Simulation summary

Formula; Space group; Case; Theory; Remark; Effective phonon frequency ħΩ for charge state 0 in the 0/-1 configuration coordinate diagram [meV]; Effective phonon frequency ħΩ for charge state -1 in the 0/-1 configuration coordinate diagram [meV]
monoclinic HfO2; P21/c; Be on Hf's site, net spin 0 μB at charge 0 and 1 μB at charge -1, in a metastable form at charge 0; r2SCAN meta-GGA; "it has rearranged away from the named sites; the same atoms are lower as another defect; one charge is never the lowest (negative U); one vibration describes it poorly; such values missed their lab check"; 43; 28